When the (001) surface of Zr4TaN4 (I4/m) (6.9 Å film) is calculated with r²SCAN+SOC, the work function is 2.99 eV.
We ran r²SCAN on the (110) surface of GaAsO4 (C2221) (15.0 Å film) and found that its electron affinity χ is 4.95 eV.
When NiTiGeSi(100) surface (Pmn2₁) (5.8 Å film) is calculated with r²SCAN, the average nearest-neighbor distance is 2.421 angstrom, the slab thickness between the outermost nuclei is 4.321 angstrom and the minimum nearest-neighbour distance is 2.286 angstrom.
We ran HSE06+D3 on Sc₂Sb₂Se₃S₃ (Pm) and found that its calculated Eg is 1.21 eV.
When PdCoTi₂ (Cmmm) is calculated with r²SCAN, the compression modulus is 178 GPa.
We ran r²SCAN on Ba4AuPTeS (Pm) and found that its average electron effective mass is 1.14 m_e.
We ran GGA-PBEsol on Ru₅V (P1) and found that its atomic volume is 13.3 A^3/atom.
When Ni substituting for Cu in CuBS2 (I-42d) (1 in 8) is calculated with r²SCAN+rVV10, the total spin moment per cell is 1 μB and the largest single-site spin moment (m_max) is 0.770 μB.
We ran r²SCAN on a substitutional Zr impurity at the vanadium site (Zr(V)) (next to 3 Ge and 7 Si) in Mo₂V₂Ge₃Si₅ (Amm2) (1 in 6) and found that its cell parameter a is 9.170 angstrom, its b-axis length is 4.580 angstrom, its c lattice constant is 7.988 angstrom, its average distance from the impurity site to the 10 nearest atoms is 2.716 angstrom and its per-atom volume change ΔV/V0 is 2.379 %.
When a substitutional Ta impurity at the Cu site (Ta(Cu)) in tetragonal CdCu₂GeSe₄ (1 in 8) is calculated with r²SCAN, the cell parameter a is 5.797 angstrom, the c lattice constant is 11.46 angstrom, the average distance from the impurity site to the 4 nearest atoms is 2.447 angstrom and the per-atom volume change ΔV/V0 is 4.253 %.
When a substitutional vanadium impurity at the P site (site 1 of 5) in BeP₂ (C2/c) (1 in 16) is calculated with DD-RSH-CAM, the calculated maximum bandgap in the neighbourhood of the Fermi energy is 1.257 eV, the calculated highest occupied to lowest unoccupied eigenvalue gap is 1.257 eV, the total spin moment per cell is 4 μB and the largest single-site spin moment (m_max) is 2.746 μB.
We ran PET-OMAD-S (machine-learned potential) on HgTlLiTe₂(110) surface (C2/m) (8.6 Å film) and found that its surface energy per unit area is 0.29 J/m^2.